Calculated properties

Compound & Case & Method & Remark & Relative Gibbs energy of TS1 (Si-F formation, 25 °C, separated reactants taken as zero) [kJ mol⁻¹] & ΔG$_{TS4}$ relative to the sum of the isolated reactants (Si-O scission, T = 25 °C) [kJ mol⁻¹] \\
\hline
the aqueous cleavage of the Si-O bond of SiF3-OSi(OSiH3)3 (a cluster model of SiO2) by HF2⁻ & 3 further explicit waters, etchant at 1 mol/L, associative path & LC-ωPBE-D3(BJ)/SMD//B3LYP-D4 & this method missed its lab check; no saddle was found, so a constrained structure stands in for it & 28.4 & -16.4 \\